Computed values

orthorhombic Zr4AlN2 (space group Cmcm, No. 63), point defect Cl_N, substitution level 1/8 | PBEsol (remark: doubtful: it relaxed to a cell whose proportions differ from the given one's by over 8%) | substitution energy: 2.49 eV
ordered inverse spinel zinc orthotitanate, point defect Hf_Ti, substitution level 1/4 | MACE-MPA-0 (machine-learned potential) | substitution energy: -1.15 eV
triclinic Y6SbP2S3 (space group P-1, No. 2), point defect Cl_S (site 2 of 2), substitution level 1/9 | PBEsol | substitution energy: 1.09 eV
tetragonal Ti2Ag (space group I4/mmm, No. 139), point defect As_Ti, substitution level 1/18 | LDA (remark: doubtful: it includes the strain energy of another functional's geometry) | substitution energy: -1.14 eV
orthorhombic Ge6Si5C (space group Pmm2, No. 25), point defect Al_Si (site 2 of 5), substitution level 1/20 | r²SCAN+SOC (remark: doubtful: it includes the strain energy of another functional's geometry) | substitution energy: -0.42 eV
L12 TaIr3 (space group Pm-3m, No. 221), point defect Rh_Ir, substitution level 1/24 | PBEsol | substitution energy: 0.06 eV
monoclinic magnesium sesquicarbide (space group C2/m, No. 12), point defect Li_Mg, substitution level 1/24 | SCAN+rVV10 (remark: doubtful: it includes the strain energy of another functional's geometry) | substitution energy: 0.72 eV
Hg2Zn5S6Te (space group R3m), Br substituting for S (site 2 of 6), 1 in 18 | PBEsol | substitution energy: 0.42 eV
monoclinic Ca4LuB3O10 (space group Cm, No. 8), point defect Si_B (site 2 of 2), substitution level 1/6 | PBEsol | substitution energy: 2.17 eV
tetragonal manganese(II) nitride (space group I4/mmm, No. 139), point defect Ag_Mn (5-fold site), substitution level 1/24 | PET-OMat-S (machine-learned potential) | substitution energy: 2.50 eV
tetragonal Ta2Co3Al3 (space group P-4m2, No. 115), point defect Fe_Co (next to 6 Al, 2 Co and 4 Ta), substitution level 1/12 | MACE-MPA-0 (machine-learned potential) | substitution energy: 0.10 eV
ilmenite-type cadmium metastannate, point defect Lu_Sn, substitution level 1/8 | optB86b-vdW (remark: doubtful: it includes the strain energy of another functional's geometry) | substitution energy: -2.33 eV
tetragonal Ir3RhAl4 (space group I4/mmm, No. 139), point defect Zn_Al, substitution level 1/16 | PBEsol | substitution energy: 0.92 eV
RhZnSb (space group F-43m), Si substituting for Sb, 1 in 8 | HSE06 | substitution energy: 0.35 eV
Ge3Te4 (space group R-3m), Sn substituting for Ge (site 1 of 2), 1 in 12 | rVV10 (remark: doubtful) | substitution energy: -0.42 eV
skippenite (Bi2Se2Te), point defect Li_Bi, substitution level 1/14 | HSE06+D3(BJ) | substitution energy: 0.11 eV